Ni2In-type NiFeGe, +2.4% (11-20) biaxial strain, out-of-plane dimension fixed; DFT (PBE); mean distance to the nearest neighbour: 2.459 Å; shortest distance from Ni to its first shell of neighbours: 2.382 Å; longest distance from Ni to its first shell of neighbours: 2.744 Å
tetragonal AuKF₄ (No. 140); DFT (PBE); computed smallest direct gap: 2.365 eV
orthorhombic Sn₃Ag₂Au (No. 65); WC; volume: 21.3 Å³ per atom
trigonal Al₂CrF₉ (No. 164); PBE+U; lattice constant a: 5.255 Å; lattice constant c: 6.464 Å
orthorhombic EuGd₂O₃ (No. 44), uniaxially strained by +1.5% along [100]; DFT (PBE); volume: 20.0 Å³ per atom
orthorhombic Sn₂Ag₃Li₃ (No. 25); SevenNet-0 (machine-learned potential); formation energy: -0.27 eV per atom
D022 Al₃Nb (No. 139); AM05; density of states within about 0.2 eV of the Fermi level: 0.134 states/eV per atom
tetragonal Cr₄ZnCuO₈ (No. 119); DFT (PBEsol); magnetic moment: 0.00 μB per atom
orthorhombic Zr₃HfO₈ (No. 47); DFT (PBE); energy relative to the Immm order: 0.111 meV/atom
Hf2SiN4 (I-42d), -2.4% biaxial strain in the (001) plane; DFT (PBE); hole mass (harmonic mean over directions): 1.024 m_e; energy relative to the unstrained cell: 15.91 meV/atom; mean in-plane stress, positive in tension: -8.346 GPa
HfZrN2 (P4/mmm); SCAN; formation energy: -1.98 eV per atom
tetragonal InTe, +3% shear, axes [100] and [001]; optB88-vdW; energy relative to the unstrained cell: 1.265 meV/atom; shear stress: 0.401 GPa
orthorhombic AuAgLi₃Br₅ (No. 44); PBE+D3(BJ); computed band gap: 0.92 eV
orthorhombic TiZrS₄ (No. 59); HSEsol; computed band gap: 1.38 eV
Y2VPO8 (I-4m2), -1% biaxial strain in the (001) plane; DFT (r2SCAN); energy relative to the unstrained cell: 2.179 meV/atom; mean in-plane stress, positive in tension: -2.676 GPa
NiIBr, 2D sheet, under an in-plane biaxial strain of +4%; MACE-MPA-0+D3(BJ) (machine-learned potential); energy relative to the unstrained cell: 20.45 meV/atom; mean in-plane stress, positive in tension: 1.819 N/m